Calculated properties

* reaction Al(CH3CH(CH2)CH3)2(hfac)* → Al(CH3CH(CH2)CH3)(hfac)* + CH3CH(CH2)CH3* on Al/Cu-terminated η2-CuAl(001) (axes b < c < a), hfac: hexafluoroacetylacetonate: harmonic transition-state theory on optB88-vdW//rev-vdW-DF2 (remark: the same calculation in rev-vdW-DF2 missed its lab check on barriers; an earlier saddle may be higher) log₁₀ of the forward rate constant kf (s⁻¹) at 200 °C 11.4, log₁₀ of the forward rate constant kf (s⁻¹) at 300 °C 11.6, log₁₀ of the forward rate constant kf (s⁻¹) at 400 °C 11.7, log10 of the reverse reaction rate per site in s⁻¹ at unit coverages and 300 °C 4.1, log10 of the probability of reaction per surface impingement from the gas at 300 °C 0.0
* Ti2AlC (P63/mmc), F at a vacancy trap on the Ti sublattice, F coordinated by 3 Ti, one Al displaced from its lattice site onto the Ti sublattice: r2SCAN+rVV10 on rescaled r2SCAN geometries (remark: not checked against measurements; the lone vacancy reconstructs, with one Al atom moved from its own site to a site of Ti) binding energy Eb between the vacancy and the F interstitial (zero-point vibrations omitted, positive if binding is favourable) 1.91 eV, F–vacancy binding energy (relative to interstitial F, positive for attraction, with r2SCAN ZPE correction) 1.90 eV
* Si(001) with an overlayer of Si3N4, Si atom (bonded to 3 Si at 2.35 Å; 3.9 Å from the defect's centre; 9.2 Å into the Si from the interface) at a Si vacancy (charge -1; spin moment 1 μB; 9.3 Å into the Si from the interface) in a stack: hybrid DFT (HSE06) (remark: one small model of the interface) ground-state IAO charge of Si -0.04 e
* reaction MoH2Cp2* + H* → MoHCp2* + H2* on Si-terminated tetragonal MoSi2(112) precovered with 7.3 H per nm², supercell area of 1.65 nm²: RPBE//rev-vdW-DF2 (remark: the surface itself rearranges) transition-state energy relative to the separately adsorbed reactants 1.06 eV